DFT (LDA) predicts that Al2CO in P-6m2 (at 6 GPa) has a relative permittivity ε_r (electronic contribution, averaged over directions) of 5.189, a n_∞ (orientational average) of 2.278 and a lowest zone-centre optic mode frequency (negative when imaginary) of 319.6 cm^-1. Measurements on Al2CO (hexagonal, P63mc) at ambient pressure find a refractive index of 2.11 (at 589 nm, in the basal plane).
DFT-PBEsol predicts that O4 Si1 Ti1 in P2 (-3% uniaxial strain parallel to [001]) has an a of 5.796 angstrom, a b-axis lattice constant of 5.370 angstrom, a c-axis lattice parameter of 8.955 angstrom, a density of 2.502 g cm⁻³, a mean distance to the closest neighbouring atom of 1.674 angstrom and a distance from oxygen to the closest atom in its first coordination shell of 1.625 angstrom.
DFT-PBEsol predicts that TiTa3O8 in P2/m has a near-Fermi-level density of states (DOS, window half-width ≈ 0.4 eV) of 0.442 states/eV per atom, a spin polarization near the Fermi level of 13.06 % and a largest local magnetic moment (spin contribution) of 0.354 μ_B.
PBE+D3(BJ) predicts that Ga1 In2 P3 in Imm2 (remark: doubtful: it includes the strain energy of another functional's geometry) has a formation enthalpy of -0.25 eV/atom.
MS2 gives rock-salt CeO (remark: doubtful) a near-Fermi-level density of states (DOS, window half-width ≈ 0.2 eV) of 1.124 states/eV per atom.
DFT-PBEsol predicts that Ge3 Si1 in P-6m2 has an average volume per atom of 22.0 Å³/atom.
DFT-PBEsol gives a 2D sheet of S1 Se1 W1 (uniaxial strain of +2% parallel to the shortest primitive vector) a VBM depth below vacuum of 5.41 eV.
GLLB-SC gives Al1 O4 Ta1 in P-421m a calculated band gap of 6.09 eV.
DFT-PBE predicts that C1 Ge1 Pb2 in P63mc has an a of 4.111 angstrom, a c-axis lattice parameter of 14.19 angstrom, a density of 7.982 g cm⁻³, a mean distance to the closest neighbouring atom of 2.463 angstrom, a distance from carbon to the closest atom in its first coordination shell of 2.342 angstrom and a longest center-to-vertex distance in the C coordination polyhedron of 2.459 angstrom.
PET-OMAD-S (machine-learned potential) gives Ag5 Pd1 Sn2 in Pmm2 an incompressibility of 106 GPa.
GLLB-SC gives Hf1 O6 Si2 in C222 (shear strain of +3.6% between the [100] and [010] directions) a calculated minimum direct band gap of 9.473 eV.
DFT-PBEsol predicts that N2 Ti1 Zr1 in P4/mmm has an a of 3.118 angstrom, a c-axis lattice parameter of 4.405 angstrom, a density of 6.479 g cm⁻³ and a mean distance to the closest neighbouring atom of 2.203 angstrom.
PET-OMat-S (machine-learned potential) gives half-Heusler NiFeSb (remark: not the ground state) an isotropic aggregate V_P of 4.394 km/s, an aggregate shear-wave velocity V_S of 1.887 km/s and a Debye temperature from elastic constants of 247.7 K.
Stillinger-Weber (force field) predicts that Zn3Se2Te in Imm2 has an incompressibility of 75 GPa.
SevenNet-0 (machine-learned potential) predicts that Bi1 In1 O2 Te1 in I4mm has a formation enthalpy of -1.04 eV/atom.
DFT-PBEsol gives Cu1 In1 O1 in Cmme (5 GPa) a longest center-to-vertex distance in the In coordination polyhedron of 2.292 angstrom and a volumetric change of -13.29 %.
PW91 gives In1 La1 Rh1 in P-62m a near-Fermi-level density of states (DOS, window half-width ≈ 0.2 eV) of 0.790 states/eV per atom.
PBE+U predicts that Gd2 Se8 Si2 Sr1 in Cc has a formation enthalpy of -1.53 eV/atom.
DFT-PBE gives Ge1 Hf1 O6 Zn2 in R3 an orientationally averaged effective hole mass (harmonic average) of 3.500 mₑ.
r²SCAN+D3(BJ) gives rutile TiO2 (ε_biax = -0.5% in the (001) plane) (remark: without LO-TO splitting) a highest optical phonon frequency at Γ of 830 cm^-1. Experiment gives unstrained TiO2 (rutile, P42/mnm) a highest zone-centre phonon of 826 cm⁻¹ (Raman-active B2g mode).
PBEsol+SOC gives InAlSb2 in Cm (+0.5% biaxial strain in the (100) plane) a near-Fermi-level density of states (DOS, window half-width ≈ 0.2 eV) of 0.444 states/eV per atom.
DFT-PBE gives As3 Ba1 Sr2 V1 in Cmce an average volume per atom of 30.5 Å³/atom.
PBE+U predicts that Ba1 Cu1 Gd1 Te3 in Cmcm has a formation enthalpy of -1.46 eV/atom.
DFT-PBEsol gives As1 Na3 Se3 in P213 (ε_biax = +1.2% in the (001) plane) a calculated band gap of 1.97 eV.
DFT-PBE predicts that defect chalcopyrite CdIn2Te4 in I-4 (on the lattice of CdGa2Te4) (remark: doubtful) has a relative permittivity ε_r (electronic contribution, averaged over directions) of 10.84 and a n_∞ (orientational average) of 3.292.
r²SCAN0 predicts that Mg6 O8 Si1 in P63mc has a calculated band gap of 3.07 eV.
DFT-PBE gives bcc Fe (ε_biax = -3% in the (001) plane) a density of 8.395 g cm⁻³, a mean distance to the closest neighbouring atom of 2.432 angstrom, a distance from iron to the closest atom in its first coordination shell of 2.432 angstrom, a longest center-to-vertex distance in the Fe coordination polyhedron of 2.432 angstrom and a perpendicular strain ε_⊥ along the (001) normal of 3.737 %. In the lab, unstrained Fe (α, bcc, Im-3m) shows a density of 7.87 g/cm³ (298 K).
HSE06@PBE gives a 2D sheet of Ca1 I8 Pb3 (ε_biax = +3% in plane) a VBM depth below vacuum of 7.06 eV.
PBE+U gives Cs1 Cu1 F5 Mn1 in Imma a total magnetic moment per atom of 0.50 Bohr magnetons per atom.
rev-vdW-DF2 gives Hf1 S3 Se1 W1 in P3m1 a density of 7.203 g cm⁻³, a mean distance to the closest neighbouring atom of 2.503 angstrom, an a of 3.456 angstrom, a c-axis lattice parameter of 11.98 angstrom and an average of the 6 shortest interatomic distances from the Hf site of 2.513 angstrom.
PET-MAD-S 1.6 (machine-learned potential) gives Si3 Sn1 in P3m1 (+3.6% uniaxial strain parallel to [1-100]) an average volume per atom of 24.0 Å³/atom.
PET-OMat-S+D3(BJ) (machine-learned potential) gives BaMg2P2 in P-3m1 (+1.5% biaxial strain in the (0001) plane) a strain energy of 3.910 meV per atom and a mean in-plane normal stress in the tension-positive convention of 1.654 GPa.